Calculated properties

With r²SCAN, averaged at 300 K, we obtain for BaZnTe2O7 [Ama2, No. 40] a mean hole effective mass mh* of 1.59 m_0.